substitutional W impurity at a lattice site 3.7 Å beneath the (100) surface of Rh / rev-vdW-DF2 (remark: this method missed its lab check on pure metals) / substitution energy (W taken from solid W, Rh returned to solid Rh) -0.88 eV
P in place of one Mo atom 1.2 Å below the Si-terminated hexagonal MoSi2(10-11) surface, P relaxes off the site / r2SCAN+rVV10 on rescaled rev-vdW-DF2 geometries (remark: the same calculation in rev-vdW-DF2 missed its lab check on pure metals; a host atom moved far off its site) / substitution energy (P taken from gaseous PH3 minus 3/2 H2, Mo returned to solid Mo) 1.60 eV / segregation energy (from the like site 4.6 Å deep, negative if this site is favored) -2.96 eV
S in place of one Si atom 4.4 Å below the Si-terminated C54-TiSi2(111) surface, axes a < b < c / BEEF-vdW on rescaled rev-vdW-DF2 geometries (remark: the same calculation in rev-vdW-DF2 missed its lab check on pure metals; the clean surface is partly reconstructed) / substitution energy (S taken from gaseous H2S minus H2, Si returned to solid Si) 0.26 eV